DFT results

When the Si_Al-H_i pair in aluminum (Al) (Fm-3m, no. 225) (108-site supercell, pair distance 1.91 Å, no shared host neighbors, H coordinated to 3 Al) is calculated with RPBE on rescaled r2SCAN geometries (remark: not checked against measurements), the E_bind (> 0 attractive, < 0 repulsive) is -0.053 eV.

When a vanadium-for-Al substitution in alpha-aluminum oxide (R-3c, no. 167) (M_tot = 2 μ_B at q = 0, M_tot = 3 μ_B at q = -1) is calculated with HISS (remark: such values missed their lab check), the vertical emission energy for radiative electron capture at charge state 0 is 2.65 eV, the vertical absorption energy for exciting an electron from the defect at charge -1 to the conduction band is 5.12 eV, the vertical emission energy for radiative capture of a hole by the defect in charge state -1 is 4.33 eV and the vertical photoionization energy for hole emission from charge state 0 is 6.79 eV.

We ran ωB97M-V/SMD//B3LYP-D4 on the second intermediate in the aqueous cleavage of the Ge-Ge bond of Ge(GeH3)(OH)2-GeH3 (a cluster model of germanium) by OH⁻ (4 further explicit waters, etchant at 1 mol/L, associative path; at this point: with the bond broken and a new group on the center) and found that its IAO atomic charge at the Ge centre is 1.34 e and its leaving Ge atom charge (IAO) is -0.38 e.

We ran PBEsol on rescaled r2SCAN geometries on a free-standing 5.1 nm thick (0001) film of Ti (P63/mmc) (22 atomic layers) (remark: functionals differ widely on its moments) and found that its largest local magnetic moment on any atom is 0.11 Bohr magnetons, its lowest signed atom-resolved magnetic moment (positive along the largest moment) is -0.11 Bohr magnetons and its sum of local magnetic moments per 22-atom cell is 0.00 Bohr magnetons.

We ran optB88-vdW//rev-vdW-DF2 on the reaction N2H4* + Cl* → NH2NH* + HCl* on Rh(100) (remark: the same calculation in rev-vdW-DF2 missed its lab check; only an estimate, as no saddle converged; a reactant or product has no intact minimum) and found that its ETS − EIS, with the reactants adsorbed separately as the initial state is 1.61 eV.

We ran LAK on r2SCAN geometries on an O atom (bonded to 3 In and 1 Zn; to 2 In and 2 Zn without the defect; 1.90 Å from the defect) at an O vacancy (charge +2; the missing O was bonded to 2 In and 1 Zn; nearest metals In at 1.7 Å, In at 2.4 Å, Zn at 2.8 Å, Ga at 3.1 Å and Zn at 3.5 Å) in amorphous In-Ga-Zn oxide (In:Ga:Zn = 2:1:2) (remark: such values missed their lab check; a learned potential made the glass; the sign means little, as η is near 1) and found that its ¹⁷O quadrupolar coupling constant C_Q is -3.43 MHz.

We ran r2SCAN on interstitially incorporated Y in H-containing amorphous SiBCN (8% H) (charge state q = +1, arithmetic mean over cells) (remark: the glass is a bond-switching model; the guest binds to a flaw of the glass in some cells) and found that its Y Bader charge, initial configuration of migration is 2.11 e, its M_tot (initial state of migration) is 0.0 Bohr magnetons, its closest-atom distance from Y at the starting site for migration is 2.26 Å and its strain energy of the amorphous host at the initial state of the hop is 2.94 eV.

When the reaction CO2* → CO* + O* on Ru/Si-terminated CsCl-type RuSi(110) precovered with 6.2 CO per nm² (lateral cell area: 0.97 nm²) is calculated with rev-vdW-DF2, the C-O bond length in the transition state (breaking bond) is 1.65 Å, the abs(ν_imag) at the TS, rigid slab is 223 cm⁻¹, the total net Bader charge of the adsorbed species in the TS geometry is -1.24 e and the ZPVE correction to the forward barrier height is -0.06 eV.